DFT results

compound, space group, system, method, remark, "P_min (q = +2, E_F at VBM), lowest principal value of the elastic dipole tensor P_ij (P > 0 for expansion) [eV]", "middle principal elastic dipole moment at charge +2, Fermi level at VBM (sign convention: positive expands the crystal) [eV]", largest principal value of the elastic dipole tensor in charge state +2 with the Fermi level at the VBM (positive for lattice expansion) [eV]
diamond cubic Si, Fd-3m, "As on Si's site next to interstitial N, in its lowest form at each charge", r²SCAN, the pair may not be bound, -7.3, 7.4, 15.3